First-principles data

Crystal; Symmetry; System; Functional; Zn–Sb distance to the 4 nearest Sb neighbors [Å]; Stretching force constant between zinc and each of its 4 nearest antimony atoms [eV/Å²]
AlSb; F-43m; Zn on Al's site, charge -1; PBEsol; 2.62; 4.1